Crystal & Symmetry & Theory & m*$_{DOS}$ (electrons) [m0] & Conduction band effective density of states N$_c$ at room temperature [cm^-3] & Energy separation to the next conduction band [eV] & m$_h$* [m0] & m$_h$* (DOS) [m0] & Valence-band effective DOS at room temperature [cm^-3] \\
\hline
Ba3In2As4 & C2/c & r2SCAN+rVV10 & 0.35 & 5.2e+18 & 0.16 & 0.46 & 0.56 & 1.1e+19 \\
Cs$_2$Be$_2$S$_3$ & C2/c & r2SCAN+rVV10 & 1.8 & 6.1e+19 & 0.19 & 2.6 & 2.8 & 1.2e+20 \\
Li2BaTiS4 & I-42m & r²SCAN & 4.1 & 2e+20 & 0.00 & 1.1 & 1.0 & 2.5e+19 \\
InGeBr$_3$ & Cmcm & r2SCAN+rVV10 & 0.50 & 9e+18 & 0.32 & 0.65 & 1.4 & 4e+19 \\